First-principles data

- the reaction CH3CH(CH3)NCHCH3* → CH3CH(CH3)NCCH3* + H* on Al-terminated Ni2Al3(10-11): optB88-vdW//rev-vdW-DF2 (remark: not checked against measurements) energy change of the surface reaction, each species adsorbed on its own -0.01 eV
- Si(110), with one H on each top Si atom, etch step (*Si)(*SiH)2Si(CH3) + HF(g) → (*Si)(*SiH)SiF(CH3) + *SiH2 (HF breaking the Si-Si chain bond), 1.25 nm² cell: rev-vdW-DF2//r2SCAN+rVV10 (remark: r2SCAN+rVV10 missed its lab check on barriers) barrier height ΔE‡ above the adsorbed pre-reaction complex 1.92 eV, transition-state energy relative to the separated reactants 1.75 eV, backward barrier 1.47 eV
- Ge(111), with one H on each top Ge atom, etch step Cl2(g) → Cl (on a further Ge) + Cl (on a further Ge), with the surface's Ge-Ge and Ge-Ge parted, and Ge-H formed (the first reaction of Cl2 near the Ge-Ge back bond of (*Ge)2GeCl2; once the site has reacted with 1 HCl), 1.25 nm² cell: transition-state theory on HSE06-D3(BJ)//r2SCAN+rVV10 (remark: r2SCAN+rVV10 missed its lab check on barriers; a lower path may exist; another bond may react more easily; its electronic state is in doubt) log10 of the rate of passage through the TS in s⁻¹ per free site from the gas-phase reactant at 1 Torr and 25 °C -8.2, log10 of the rate of passage through the TS in s⁻¹ per free site from the gas-phase reactant at 1 Torr and 250 °C -3.3, log10 of the rate of passage through the TS in s⁻¹ per free site from the gas-phase reactant at 1 Torr and 600 °C -0.5, base-10 logarithm of the first-order rate constant in s⁻¹ for reaction of the adsorbed reactant at 25 °C -2.7, base-10 logarithm of the first-order rate constant in s⁻¹ for reaction of the adsorbed reactant at 250 °C 3.9, base-10 logarithm of the first-order rate constant in s⁻¹ for reaction of the adsorbed reactant at 600 °C 7.5
- W substituting for Hf near the a-HfO2/a-SiO2 interface, 0.3 Å deep in the a-HfO2 layer measured from interface 2, bonded to 7 O: DFT (r2SCAN) (remark: one site in one model; shallow levels aren't counted; includes a wider rearrangement of the stack) most stable defect charge state with the Fermi energy at the amorphous HfO2 valence-band edge 2 e, stable charge state at the CBM of amorphous HfO2 -3 e
- TMG on clean Au(111), coverage 0.86 per nm², reacted: split into GaC2H6 (on Au) and CH3 (on Au), 1 Ga-C bond opened: r2SCAN+rVV10 (remark: this method missed its lab check; the real surface's reconstruction is left out; other products may be lower) ΔE_ads, reactive, from the gas phase (exothermic < 0) -0.89 eV
- GeS2 with an amorphous structure, reaction Ge-S + H2S → Ge-SH + H-S of one molecule with one Ge-S bond, attack on Ge bonded to 4 S, cleaving one typical 2.21 Å bond to S that bridges 2 Ge at 98°: PBE0-D3(BJ) on r2SCAN+rVV10 geometries (remark: not checked against measurements; a learned potential made the glass) reactant complex energy with respect to the isolated molecule and the empty glass 0.19 eV
- amorphous InGaZnO_x (In/Ga/Zn molar ratio 10/1/1), In atom (bonded to 5 O at 2.06 to 2.17 Å), pristine structure from quench run 5: DFT (r2SCAN) (remark: such values missed their lab check, which had only other elements; a learned potential made the glass; the sign means little, as η is near 1) ¹¹⁵In quadrupolar coupling constant C_Q -222 MHz, η (EFG) 0.99
- non-polar orthorhombic (Pbcn) HfO2 with Y on 12.5% of the cation sites and Mo on 6.25% of the cation sites, stress-free, one quasi-random Hf26Y4Mo2O64 cell: HSE06 on r2SCAN+rVV10 geometries (remark: not checked against measurements) relative energy (polar Pca2_1 phase = 0) -4.8 meV per formula unit
- molybdenum (space group Im-3m, #229), Ru-S pair (Ru on Mo's site and S on Mo's site), 108-atom host supercell: DFT (r2SCAN) Ru–S distance in the lowest-energy configuration found 3.00 Å
- bare AlN(10-10), reaction Zn(C2H5)2(g) → ZnC2H5* + C2H5* (dissociative adsorption; ZnC2H5 goes to the N atom and C2H5 to the Al atom) at two bonded surface atoms (bare Al and bare N), A_cell = 1.23 nm²: r2SCAN+rVV10 (remark: not checked against measurements) ΔE_rxn (separated reactants → product) -2.76 eV
- 3-atom nickel cluster adsorbed on the α-cristobalite SiO2(101) surface bearing 2.4 trimethylsiloxy and 2.4 OH groups per nm², lowest-energy structure found, unreacted with the surface: r2SCAN+rVV10 (remark: this method missed its lab check; an atom lies within the surface; rests on an intact structure that is metastable against reacting with the surface) formation energy per atom relative to the bulk metal 2.50 eV, E_bind per atom, free-atom reference (positive = stable) 2.35 eV
- reactant complex of the gas-phase protolysis NiH(tmeda)Cl + H2 → NiH2(tmeda) + HCl, triplet; tmeda: tetramethylethylenediamine: r2SCAN-D4//ωB97X-D3(BJ) (remark: not checked against measurements; a ground state's spin is unsure) relative enthalpy ΔH at 298 K (isolated reactants taken as zero) 0.1 kJ/mol
- Si–N bond-breaking reaction between H2PO4⁻ and a cluster mimicking silicon nitride (Si(OH)3-NHSi(OH)3) under aqueous conditions, 1 M etchant, 3 more waters treated explicitly, associative channel: r2SCAN-D4/SMD//B3LYP-D4 (remark: this method missed its lab check; the change with temperature is unreliable; ωB97M-V's Si-N barriers are far below those from measured etch rates) lg(k/s⁻¹) per bond from Eyring theory at 80 °C and c(etchant) = 1 mol/L 4.2, lg(k/s⁻¹) per bond from Eyring theory at 160 °C and c(etchant) = 1 mol/L 4.8
- gaseous WCp(CO), name: carbonyl(cyclopentadienyl)tungsten: G0W0@ωB97X-D3(BJ)//ωB97X-D3(BJ) (remark: not checked against measurements; a ground state's spin is unsure) BE of occupied level 13 (levels counted from the highest, degeneracies grouped) 18.0 eV, BE of occupied level 14 (levels counted from the highest, degeneracies grouped) 18.1 eV, BE of occupied level 15 (levels counted from the highest, degeneracies grouped) 18.3 eV, BE of occupied level 16 (levels counted from the highest, degeneracies grouped) 18.6 eV, BE of occupied level 17 (levels counted from the highest, degeneracies grouped) 23.2 eV, BE of occupied level 18 (levels counted from the highest, degeneracies grouped) 27.6 eV
- the reaction Mo(CH3NCH2)* → Mo* + CH3NCH2* on Si-terminated Mo3Si(110) precovered with 17.7 Si per nm², 1.35 nm² cell: optB88-vdW//rev-vdW-DF2 (remark: the same calculation in rev-vdW-DF2 missed its lab check on clean surfaces' barriers; the surface itself rearranges; the barrier may be too high, as the path starts above the reactants' lowest state; the search may have missed a lower arrangement of the layer; only an estimate, as no saddle converged) activation barrier relative to the adsorbed reactant 1.63 eV
- initially bare Si0.5Ge0.5(100)-p(2×2) with buckled dimers after adsorption of 9.8 Cl per nm², removal of one surface atom as GeCl4(g), 1.23 nm² slab cell: r2SCAN+rVV10 (remark: not checked against measurements; a rebuilt layer, which a real surface needn't reach; an upper bound; one random arrangement of the alloy) ΔE_removal at the most favorable site found, with any ligands drawn from the surface 3.18 eV
- zinc-blende cadmium(II) telluride (space group F-43m, #216), Y replacing Cd (YCd): r2SCAN+rVV10 yttrium Bader net charge at a total defect charge of +1 1.85 e
- bare Pd(111), ordered monolayer of the carboxylic acid C11H5F17O2 (R-COOH → RCOO* + ½ H2, R = 1H,1H,2H,2H-perfluorodecyl), 3.05 molecules per nm², 1 per cell: rev-vdW-DF2 (remark: not checked against measurements; r2SCAN+rVV10's magnetism here may be an artefact) reaction energy per molecule relative to the uncoated surface and gas-phase molecules (negative = favorable) -0.92 eV, grafting energy per unit area from the vapour onto the ungrafted surface (negative = favourable) -2.8 eV/nm², Φ_bare 5.57 eV
- monoclinic hafnium(IV) oxide, complex formed by a Cu interstitial defect and Zr replacing Hf (Cu_i–Zr_Hf), charge state -1: DFT (r2SCAN) (remark: such values missed their lab check) O 1s EB(defective) − EB(pristine) in the initial-state picture for an atom 3.1 Å from the defect centre -0.30 eV, O 1s EB(defective) − EB(pristine) in the initial-state picture for an atom 3.2 Å from the defect centre 0.44 eV, initial-state EB(defective) − EB(pristine) for O 1s, averaged over 2 atoms 3.4 Å from the defect center -0.28 eV, O 1s EB(defective) − EB(pristine) in the initial-state picture for an atom 3.5 Å from the defect centre -0.14 eV, O 1s EB(defective) − EB(pristine) in the initial-state picture for an atom 4.6 Å from the defect centre -0.41 eV
- amorphous InGaZnO_x (In/Ga/Zn molar ratio 5/1/3), O atom (bonded to 2 In and 2 Zn; 3.98 Å from the defect) at interstitial H (charge -1; as a hydroxyl; nearest metals In at 2.5 Å, In at 2.5 Å, Zn at 2.5 Å, In at 2.6 Å and In at 2.7 Å): DFT (r2SCAN) (remark: such values missed their lab check; a learned potential made the glass; it may ionize in a larger cell; metals trap two of the electrons, and in HSE06 such forms are almost never as stable as charge +1; includes a lasting rearrangement of the glass) C_Q (e²qQ/h) of ¹⁷O 2.53 MHz, η (EFG) 0.58
- glassy Ga2O3, O atom (bonded to 3 Ga; 2.84 Å from the defect) at an O vacancy (charge 0; the missing O was bonded to 3 Ga; nearest metals Ga at 1.7 Å, Ga at 1.7 Å, Ga at 2.1 Å, Ga at 3.1 Å and Ga at 3.2 Å): HSE06 on r2SCAN geometries (remark: such values missed their lab check; a learned potential made the glass) C_Q (e²qQ/h) of ¹⁷O 6.47 MHz
- wurtzite gallium mononitride, complex formed by P replacing N and As replacing N (PN–AsN), charge state +1, total spin 1/2, approximate point group C1: r2SCAN on HSE06 geometries N↑ − N↓ summed over all As atoms 0.28 electrons, N↑ − N↓ summed over all Ga atoms 0.18 electrons, N↑ − N↓ summed over all N atoms 0.29 electrons, N↑ − N↓ summed over all P atoms 0.24 electrons
- reaction Rh(EtCp)(cod)* + O* → Rh(cyclo[C(CHCH3)CHCHCHCH])(cod)* + OH* on Rh(211), cod: 1,5-cyclooctadiene: harmonic transition-state theory on optB88-vdW//rev-vdW-DF2 (remark: the same calculation in rev-vdW-DF2 missed its lab check on barriers; a bond is so stretched that an adsorbate may be little more than its pieces; an adsorbate's ring lies on the surface, and has nearly left its metal; the barrier may be far too high, as the path may not begin at the reactant's lowest pose) log10 of the reverse rate constant in s⁻¹ at 300 °C, per site at unit coverages -10.2
- Al2O3 (amorphous, bare surface), Cl atom (in Cl3Zr; bonded to Zr, and to Al of the surface) of reacted ZrCl4 (split into Cl3Zr (on Al and O) and Cl (on Al)), surface coverage 0.90 nm⁻²: r2SCAN on r2SCAN+rVV10 geometries (remark: one small patch, and a learned potential made the glass; other products may be lower) Bader atomic charge q(Cl) in the electronic ground state -0.73 e, atoms-in-molecules (AIM) charge on Cl with the core vacancy present and its charge counted 0.02 e, Bader electrons gained by the adsorbate upon core-hole creation (overestimates the charge transfer) 0.18